DFT results

compound  symmetry  functional  result
monoclinic TiGe2F8  C2/m, No. 12  r2SCAN+U+rVV10  mean net atomic charge of Ti from Bader analysis 2.59 e; mean net atomic charge of Ge from Bader analysis 1.59 e; mean net atomic charge of F from Bader analysis -0.72 e
tetragonal LaYGe (lanthanum yttrium germanide)  I4/mmm, No. 139  DFT (r2SCAN)  mean net atomic charge of La from Bader analysis 1.24 e; mean net atomic charge of Y from Bader analysis 0.95 e; mean net atomic charge of Ge from Bader analysis -2.19 e
rhombohedral Zr-Ti-Cu compound Zr2Ti3Cu2  R3m, No. 160  DFT (r2SCAN)  mean net atomic charge of Zr from Bader analysis 1.00 e; mean net atomic charge of Ti from Bader analysis 0.31 e; mean net atomic charge of Cu from Bader analysis -1.47 e
KH2PO4  P-1  DFT (r2SCAN)  mean net atomic charge of K from Bader analysis 0.89 e; mean net atomic charge of H from Bader analysis 0.67 e; mean net atomic charge of P from Bader analysis 3.87 e; mean net atomic charge of O from Bader analysis -1.52 e